[rVV10] CrPt₃ [Pm3̄m, No. 221], on the lattice of CrAu3: min. optical phonon freq. at Γ (imag. as negative) = 73.07 1/cm
[PET-OMat-S (machine-learned potential)] Mn3Ni [Pm-3m]: min. optical phonon freq. at Γ (imag. as negative) = 172.8 1/cm
[PBEsol] V₃In [Pm3̄n, No. 223]: min. optical phonon freq. at Γ (imag. as negative) = 76.17 1/cm
[PET-OMat-S (machine-learned potential)] BaSr₂ZrAl₂O₉ [P3̄m1, No. 164], -0.5% biaxial strain in the (0001) plane: min. optical phonon freq. at Γ (imag. as negative) = 97.94 1/cm
[PBEsol] Cd2Sn2PAs3 [C2]: min. optical phonon freq. at Γ (imag. as negative) = 43.45 1/cm
[PET-OMat-S (machine-learned potential)] Ca₃S₂BrCl [Cm, No. 8]: min. optical phonon freq. at Γ (imag. as negative) = 77.34 1/cm
[r2SCAN] NaLiGa₂Se₄ [I4̄, No. 82]: min. optical phonon freq. at Γ (imag. as negative) = 63.33 1/cm, ⟨ε∞⟩ = 5.091, directionally averaged long-wavelength refractive index = 2.256, optical anisotropy Δn (ne − no) = 0.050
[r2SCAN] tetragonal silicon disulfide [I4̄2d, No. 122]: min. optical phonon freq. at Γ (imag. as negative) = 125.1 1/cm
[CHGNet 0.3.0 (machine-learned potential)] Mg₂ScSn [P4/mmm, No. 123], +2.4% biaxial strain in the (001) plane, other dimensions held: min. optical phonon freq. at Γ (imag. as negative) = 26.58 1/cm
[SevenNet-l3i5+D3(BJ) (machine-learned potential)] TiP₂O₆F₂ [P3̄m1, No. 164], -1.5% biaxial strain in the (0001) plane: min. optical phonon freq. at Γ (imag. as negative) = -90.82 1/cm
[PBEsol] Sc₂AlN₃ [Immm, No. 71], at 2.5 GPa: min. optical phonon freq. at Γ (imag. as negative) = 146.1 1/cm, mean phonon thermal conductivity κph at a temperature of 300 K = 15.25 W/m-K, directionally averaged lattice thermal conductivity at 300 K without isotope scattering = 15.26 W/m-K
[r2SCAN+D3(BJ)-ATM] RbLiBr₂ [Immm, No. 71], at 3 GPa: min. optical phonon freq. at Γ (imag. as negative) = 48.33 1/cm, ⟨ε∞⟩ = 2.812, directionally averaged long-wavelength refractive index = 1.677
[r2SCAN] NiAs-type chromium monotelluride: min. optical phonon freq. at Γ (imag. as negative) = 100.3 1/cm
[PBEsol] Ba2CaSeO6 [Fm-3m]: min. optical phonon freq. at Γ (imag. as negative) = 114.1 1/cm, mean phonon thermal conductivity κph at a temperature of 300 K = 5.598 W/m-K, directionally averaged lattice thermal conductivity at 300 K without isotope scattering = 5.668 W/m-K
[CHGNet 0.3.0 (machine-learned potential)] A15 Mo3Sn [Pm-3n], -3% biaxial strain in the (001) plane: min. optical phonon freq. at Γ (imag. as negative) = 82.99 1/cm
[MACE-MPA-0 (machine-learned potential)] In₂Al₄N₃Sb₃ [P3m1, No. 156] (remark: doubtful: it relaxed to a cell whose proportions differ from the given one's by over 8%): min. optical phonon freq. at Γ (imag. as negative) = 28.15 1/cm